compound & space group & system & measured & theory & remark & result \\
\hline
trigonal Ag2 Al1 In1 O4 & No. 164 & - & - & r2SCAN+SOC & The undoped crystal's own electrons and holes change the coefficient by 10 μV/K or more up to 10¹⁸ per cm³ at 900 K, and the second set's often at heavier doping and lower temperature too. Those values hang on the gap, and on giving electrons and holes the same relaxation time. r2SCAN usually makes a gap too narrow. HSE06 gives these bands a gap of 2.03 eV & intrinsic charge-carrier density (ni, 600 K) 3.4e+15 per cm³ \\
tetragonal Au3 Mg4 Pt1 & No. 123 & - & - & r2SCAN & - & Vzz(Pt) 1.99 ×10²¹ V/m²; EFG asymmetry (Pt) 0.00 \\
Sr2AuGa3 & Pmm2 & - & - & r2SCAN & - & Vzz(Au) 38.0 ×10²¹ V/m²; EFG asymmetry (Au) 0.56; magnitude of the Au quadrupole coupling constant 502 MHz; highest Au NQR frequency 264 MHz \\
GdNb2O6 & P-1 & - & - & r2SCAN & - & electron band mass 7.70 m₀ \\
Ta2NbPt3 & Pmma & - & - & r2SCAN & - & EFG asymmetry (Ta) 0.53; EFG asymmetry (Nb) 0.54 \\
monoclinic Au2 La3 & No. 12 & - & - & r2SCAN & - & average atomic basin volume of lanthanum from Bader analysis 28.7 Å3; average atomic basin volume of gold from Bader analysis 33.9 Å3 \\
monoclinic Se7 Sn5 & No. 12 & p-type transport & - & HSE06+SOC & - & Seebeck coefficient S at T = 300 K and doping concentration 1e+18 cm⁻³ -6 μV K⁻¹; Seebeck coefficient S at T = 300 K and doping concentration 1e+19 cm⁻³ -6 μV K⁻¹; Seebeck coefficient S at T = 300 K and doping concentration 1e+20 cm⁻³ 2 μV K⁻¹; Seebeck coefficient S at T = 300 K and doping concentration 1e+21 cm⁻³ 12 μV K⁻¹ \\
rhombohedral Ir2 Nb3 V3 & No. 155 & - & - & r2SCAN & - & Vzz(Ir) -0.22 ×10²¹ V/m²; EFG asymmetry (Ir) 0.00; magnitude of the Ir quadrupole coupling constant 4.26 MHz; highest Ir NQR frequency 2.13 MHz \\
YIr3Ge2 & P6/mmm & - & - & r2SCAN & - & Vzz(Ir) 11.7 ×10²¹ V/m²; EFG asymmetry (Ir) 0.65; magnitude of the Ir quadrupole coupling constant 231 MHz; highest Ir NQR frequency 124 MHz \\
PbFCl-type NdSF & - & O_{F}, in the growth that favours it most & - & r2SCAN with HSE06 band edges & - & formation energy at the VBM for charge state 0 1.06 eV \\
tetragonal Co1 Mn3 N4 & No. 121 & - & - & r2SCAN & - & asymptotic Curie temperature -984 K \\
triclinic Cl6 H1 K1 Rh1 & No. 1 & - & - & r2SCAN+rVV10 shifted to the HSE06 gap & - & optical constant n at 589 nm 1.37 \\
tetragonal Al1 Au2 In3 & No. 115 & - & - & r2SCAN & - & Vzz(Au) -1.67 ×10²¹ V/m²; EFG asymmetry (Au) 0.42; magnitude of the Au quadrupole coupling constant 22.1 MHz; highest Au NQR frequency 11.4 MHz \\
monoclinic lanthanum calcium borate & No. 5 & p-type transport & - & r2SCAN+SOC & The holes are so heavy that they may hop rather than move in bands, which the calculation assumes & peak τ-scaled power factor σS²/τ at 300 K 2.9 ×10¹⁰ W/(m K² s) \\
M-type holmium orthotantalate & - & Co_{Ta} & - & r2SCAN with HSE06 band edges & 4f levels left out & ε(+2/0) − Ev 1.05 eV; Ec − ε(+2/0) 4.66 eV \\
C17H15ClN2O5 & P-1 & - & - & r2SCAN+rVV10 shifted to the HSE06 gap & - & Abbe number (νd) 9.0 \\
hexagonal Mo3 Se2 Te6 W1 & No. 187 & electron transport & - & r2SCAN+SOC & The undoped crystal's own electrons and holes change the coefficient by 10 μV/K or more up to 10¹⁸ per cm³ at 600 K and up to 10¹⁹ at 900 K, and the second set's often at heavier doping and lower temperature too. Those values hang on the gap, and on giving electrons and holes the same relaxation time. r2SCAN usually makes a gap too narrow & peak τ-scaled power factor σS²/τ at 300 K 3.9 ×10¹⁰ W/(m K² s) \\
GaN/In0.3125Al0.6875N on GaN(10−10) & - & - & - & HSE06+SOC & this method failed a lab check: barrier for holes & valence band offset (GaN relative to In₀.₃₁₂₅Al₀.₆₈₇₅N) 0.204 eV \\
Ge5Te4Se & C2/m & - & - & r2SCAN+SOC & The undoped crystal's own electrons and holes change the coefficient by 10 μV/K or more up to 10¹⁸ per cm³ at 300 K, up to 10¹⁹ at 600 K and up to 10²⁰ at 900 K, and the second set's often at heavier doping and lower temperature too. Those values hang on the gap, and on giving electrons and holes the same relaxation time. r2SCAN usually makes a gap too narrow. HSE06 gives these bands a gap of 0.27 eV & thermoelectric power of the undoped crystal at 600 K 67 μV K⁻¹; thermoelectric power of the undoped crystal at 900 K 41 μV K⁻¹ \\
Y2CoIrAl & Imm2 & - & - & r2SCAN & - & Vzz(Ir) -25.5 ×10²¹ V/m²; EFG asymmetry (Ir) 0.82; magnitude of the Ir quadrupole coupling constant 504 MHz; highest Ir NQR frequency 279 MHz \\
cubic elemental rubidium & No. 229 & - & C44 1.64 GPa (single crystal, 298 K) & AM05 & - & stiffness matrix element C33 3.0 GPa; stiffness matrix element C44 2.0 GPa; stiffness matrix element C66 2.0 GPa \\
trigonal Ba1 Ir1 O6 Te1 & No. 149 & - & - & r2SCAN & - & size of the spin moment per iridium atom with spin-orbit interaction included 0.32 μB; total spin magnetic moment with spin-orbit coupling 0.49 μB per formula unit \\
orthorhombic Co1 Fe1 Hf1 & No. 74 & - & - & r2SCAN+SOC & - & local orbital moment on Hf for spin quantisation along the c axis -0.041 μB; μ_orb of Hf (spins ∥ b) -0.032 μB \\
Y3Mg3Au2Zn & P-62m & - & - & r2SCAN & - & Vzz(Au) 18.4 ×10²¹ V/m²; EFG asymmetry (Au) 0.00; magnitude of the Au quadrupole coupling constant 244 MHz; highest Au NQR frequency 122 MHz \\
tetragonal Fe1 Ir1 Rh6 & No. 123 & - & - & r2SCAN & - & Vzz(Ir) 5.74 ×10²¹ V/m²; EFG asymmetry (Ir) 0.00; magnitude of the Ir quadrupole coupling constant 113 MHz; highest Ir NQR frequency 56.6 MHz \\
triclinic In2 Se3 Te1 Zn1 & No. 1 & - & - & r2SCAN+rVV10 & - & Te rms displacement from equilibrium along a, ⟨u_a²⟩^(1/2), at 298 K 0.115 Å; r.m.s. amplitude of vibration of tellurium parallel to the b axis at 298 K 0.110 Å; u_rms of Te along c at 298 K 0.116 Å; Se rms displacement from equilibrium along a, ⟨u_a²⟩^(1/2), at 298 K 0.115 Å; r.m.s. amplitude of vibration of selenium parallel to the b axis at 298 K 0.116 Å; u_rms of Se along c at 298 K 0.111 Å \\
rhombohedral C1 Mn2 Zn1 & No. 166 & - & - & r2SCAN & - & bulk modulus 120 GPa \\
monoclinic Ca1 La1 O4 & No. 8 & - & - & r2SCAN & - & Ca root mean square displacement (1D RMSD) at 0 K 0.050 Å; La root mean square displacement (1D RMSD) at 0 K 0.034 Å; O root mean square displacement (1D RMSD) at 0 K 0.068 Å \\
tetragonal Au1 Ba2 In4 Pd3 & No. 115 & - & - & r2SCAN & - & magnitude of the Au quadrupole coupling constant 293 MHz; highest Au NQR frequency 146 MHz \\
rhombohedral As1 Au1 Bi2 & No. 160 & - & - & r2SCAN+rVV10 & - & Vzz(Au) -6.82 ×10²¹ V/m²; EFG asymmetry (Au) 0.00; magnitude of the Au quadrupole coupling constant 90.2 MHz; highest Au NQR frequency 45.1 MHz \\
CoNi2Pt3 & Cmmm & - & - & r2SCAN & - & EFG asymmetry (Co) 0.15 \\
tetragonal Bi2 La4 Si1 & No. 122 & - & - & r2SCAN & - & asymptotic Curie temperature 182 K \\